Computed values

Q: What does DFT-r2SCAN give for hexagonal Co (cobalt) (P63/mmc) (biaxial tension, ε_xx = ε_yy, σ_zz = 0, z ⊥ (0001))?
A: The mean in-plane true stress (at 13% biaxial strain) is 21.3 GPa and the mean in-plane true stress (at 14% biaxial strain) is 20.3 GPa.

Task: estimate the DFT-r2SCAN result for rhombohedral LiTaO3 (lithium tantalate) (R3c) (structure type LiNbO3, equal biaxial tensile strain parallel to (0001), stress-free along the normal).
Answer: mean in-plane true stress (at 0.8% biaxial strain) 1.90 GPa, mean in-plane true stress (at 2% biaxial strain) 4.38 GPa, mean in-plane true stress (at 4% biaxial strain) 7.98 GPa and mean in-plane true stress (at 6% biaxial strain) 10.9 GPa